Calculated properties

r2SCAN+rVV10 predicts that trigonal Nb3TeAt7 [#156] has an average QTAIM charge of Nb of 1.11 e, an average QTAIM charge of Te of -0.57 e and an average QTAIM charge of At of -0.39 e.